Computed values

Task: estimate the DFT-HSE06 result for rhombohedral Sn4MgS5 (tin magnesium sulfide) in R-3m (same cell size and shape as Pb4MgS5) (remark: doubtful).
Answer: computed smallest direct gap 0.363 eV

Task: estimate the DFT-PBEsol result for BaGa2Te4 in Cccm.
Answer: mean electron effective mass 0.22 m_e

Q: What does DFT-r2SCAN give for monoclinic In3BN2SbP in Cm?
A: The density is 5.942 g/cm³, the mean distance to the nearest neighbour is 2.020 Å, the lattice constant a is 13.52 Å, the lattice constant b is 3.771 Å, the lattice constant c is 6.495 Å and the β of the conventional cell is 115.2 °.

Q: What does PBEsol+D3 give for Cu2In4BiSbTe4 in C222 (remark: doubtful: it includes the strain energy of another functional's geometry)?
A: The formation energy is -0.1 eV/atom.

Q: What does PBEsol+DMFT give for orthorhombic LaCoSi3 (lanthanum cobalt silicide) in Fmm2?
A: The largest lasting moment of a d shell in the paramagnet is 0.059 μB, the largest instantaneous moment of a d shell is 1.341 μB and the mass enhancement of the quasiparticles is 1.102.

Task: estimate the DFT-HSE06 result for tetragonal GaAlPSb in P-4m2 (remark: doubtful: it includes the strain energy of another functional's geometry).
Answer: formation energy -0.4 eV/atom

Task: estimate the PBEsol+U result for tetragonal ZnGa2SnN4 (zinc gallium tin nitride) in I-4.
Answer: computed band gap 0.8 eV

Q: What does PBEsol+D3 give for Sr6As3P in Cm?
A: The hole mass (harmonic mean over directions) is 0.283 m_e.